Crystal	Symmetry	Functional	Elastic stiffness c13 [GPa]	Elastic stiffness c33 [GPa]	Elastic stiffness c44 [GPa]	Maximum site-projected spin moment [μB]	ν_VRH	Longitudinal sound velocity vl (polycrystalline) [km/s]
CGaMnNb	P-6m2	PBEsol	144.6	275.1	117.0	0.866	0.288	6.377